Simulation summary

[OFR2] NbPd2 in Immm: density of electronic states g(E) within roughly 0.4 eV on either side of the Fermi level = 0.641 states/eV per atom
[PBEsol] RuSeTe in P21/c, (010) surface, 12.3 Å film: VBM depth below vacuum = 4.79 eV
[SOGGA11] Ti2Ni in Fd-3m, Mo on the Ti site (6-fold site), 1-in-16 replacement: density of electronic states g(E) within roughly 0.4 eV on either side of the Fermi level = 1.520 states/eV per atom
[revTPSS] InVO4 in Cmcm (remark: doubtful: it includes the strain energy of another functional's geometry): ΔH_f = -1.96 eV/atom
[r²SCAN] Ba2SnBi2(100) slab in Cmc21, d_slab = 7.0 Å (remark: doubtful): electron affinity (EA) = 2.64 eV
[MACE-MPA-0 (machine-learned potential)] TiMoN in P4/nmm: VRH shear modulus G = 88.06 GPa, Young's modulus E in the Hill approximation = 234.0 GPa, elastic stiffness coefficient c11 = 348.2 GPa, elastic stiffness coefficient c12 = 157.0 GPa, elastic stiffness coefficient c13 = 166.9 GPa, elastic stiffness coefficient c33 = 369.1 GPa
[WC] Mg2ZrO4 in C2/m, neutral Zr vacancy defect, 42-atom host supercell: total spin magnetic moment of the cell = 4 Bohr magnetons, maximum spin magnetic moment on a single atom = 0.774 Bohr magnetons
[PET-MAD-S 1.6 (machine-learned potential)] TiNb2Si2 in P4/mbm: bulk modulus = 159 GPa